Computed values

DFT (r2SCAN) predicts that the (111) symmetric tilt boundary about the [1-10] axis in β-phase Sn (remark: r2SCAN puts another bulk phase lower) has a nearest-neighbour Sn–Sn distance of 2.95 angstrom.